{"compound": "ordered Ta0.25Nb0.75AsO5", "space_group": "No. 6", "method": "DFT-PBE", "energy of mixing from TaAsO5 and NbAsO5 in the Pnma structure [meV/atom]": -0.033}
{"compound": "ordered Ta0.75Nb0.25AsO5", "space_group": "No. 6", "method": "DFT-PBE", "energy of mixing from TaAsO5 and NbAsO5 in the Pnma structure [meV/atom]": -0.026}